First-principles data

compound & symmetry & system & measured & theory & result \\
\hline
SrBrF3 & P-6m2, no. 187 & - & - & PBE0 & static k value 15 \\
NaScB4 & P6/mmm & - & - & DFT (r2SCAN) & E_form -0.3 eV per atom \\
Sc3B3N & R-3m, no. 166 & - & - & DFT-PBEsol & ρ 3.81 g/cc; energy relative to the most stable decomposition products 23 meV per atom; DOS at EF 0.38 per eV per atom \\
Hg2W3MoSe6S2 & R-3m & - & - & hybrid DFT (HSE06) & theoretical Eg (direct) 0.61 eV \\
yttrium disilicide & Cmmm, no. 65 & - & YSi2 (phase not stated): density 4.35 g/cm³ (pycnometry) & DFT (r2SCAN) & ρ 4.16 g/cc; energy of cohesion 5.04 eV per atom; DOS at EF 0.419 per eV per atom \\
Sn4PbZnNa2 & Cc, no. 9 & - & - & DFT (r2SCAN) & volume 29 Å^3/atom \\
Ru2Ni2La2PbSrO12 & R3, no. 146 & - & - & DFT (r2SCAN) & net magnetization 0.0 μB/atom \\
lutetium nickel borocarbide & I4/mmm, no. 139 & spin-orbit: if heavy & - & derived from Eliashberg theory (on r2SCAN's linear response, with PBEsol's spin-orbit correction) & clean-limit depairing current density 242 MA/cm² \\